Simulation summary

r2SCAN run on Bi1 Ir1 O4, (001) slab, about 7 Å thick (on the ordered crystal's own axes), with Sb for the outermost Bi (remark: doubtful) finished: work function = 5.94 eV
PBEsol run on Cu2 Er1 In1 in No. 225, (110) surface plane, 4.6 Å film finished: mean distance to the nearest neighbour = 2.684 Å, distance between the film's outermost nuclei = 3.060 Å, shortest distance between two atoms = 2.637 Å
HSE06 run on B1 N1 Zr2 in No. 63, (001) surface plane, 9.5 Å film finished: density of states within about 0.2 eV of the Fermi level = 0.332 states/eV per atom
HSE06 run on ordered Ta₀.₃₇₅Nb₀.₆₂₅As₀.₃₇₅P₀.₆₂₅ in No. 1 finished: density of states within about 0.4 eV of the Fermi level = 0.140 states/eV per atom